monoclinic ZrO2 in P21/c, selenium dopant on an oxygen site (SeO), on the O site with 3 Zr neighbours at a mean 2.09 Å, net spin 0 μB at charge 0 and 1 μB at charge -1 by DD-r²SCAN (remark: such values missed their lab check) → vertical optical transition energy for electron ionization at q = -1 1.43 eV
baddeleyite-type HfO2, strontium-vacancy pair (SrHf–VO), on the O site with 3 Hf neighbours at a mean 2.08 Å, net spin 0 μB at charge +2 and 1 μB at charge +1, in a metastable form at charge +2 by HISS (remark: may be a broken-symmetry spin state; one charge is never the lowest (negative U); the host also self-traps holes; such values missed their lab check) → vertical photoionisation energy for hole release from charge state +2 2.40 eV
diamond cubic Si in Fd-3m, C on Si's site next to interstitial F, net spin 1 μB at charge 0 and 0 μB at charge -1, in a metastable form at charge -1 by HISS (remark: one charge is never the lowest (negative U); one charge would lose its carrier to a band; such values missed their lab check) → vertical optical transition energy for electron ionization at q = -1 0.15 eV, vertical photoluminescence energy for hole capture at charge -1 1.27 eV
β-Ga2O3 in C2/m, C on O's site next to a vacancy of O, on the O site with 4 Ga neighbours at a mean 2.01 Å and the O site with 3 Ga neighbours at a mean 1.87 Å, net spin 0 μB at charge +2 and 1 μB at charge +1, in a metastable form at charge +1 by HISS (remark: one charge is never the lowest (negative U); such values missed their lab check) → vertical optical transition energy for electron ionization at q = +1 3.64 eV
4H-SiC, silicon-vacancy pair (SiC–VC), on the quasi-cubic site of C and the quasi-cubic site of C, net spin 1 μB at charge -1 and 0 μB at charge -2 by DD-r²SCAN (remark: the same atoms are lower as another defect; it has rearranged away from the named sites; such values missed their lab check) → vertical optical transition energy for electron ionization at q = -2 1.09 eV, vertical photoluminescence energy for hole capture at charge -2 2.41 eV